DFT results

## MoTa(1 1 0) in P4mm, 9.0 Å thick film
r²SCAN results
density of states within about 0.2 eV of the Fermi level: 0.814 states/eV per atom